EAM (force field) gives Fe₂CoPd (P6̄m2) a frequency of the lowest Γ-point optical mode (negative values denote imaginary frequencies) of 66.95 cm^-1.

DFT (r2SCAN) gives AgSbSSe (R3m) an average volume per atom of 28.0 Å^3/atom.

DFT-PBE predicts that PtPdNi₂Si₄ (Pm) (uniaxial [010] strain of +2.25%, laterally clamped) has a theoretical energy band gap of 0.00 eV.

PET-OMat-S (machine-learned potential) predicts that Mg₂Cu₄S₃Te₃ (P3m1) has an elastic tensor component C44 of 7.94 GPa, a Voigt-Reuss-Hill Poisson ratio ν_VRH of 0.413, a longitudinal wave velocity of the polycrystalline aggregate of 3.844 km/s, a polycrystalline transverse sound velocity of 1.481 km/s and a Debye temperature (elastic) of 175.2 K.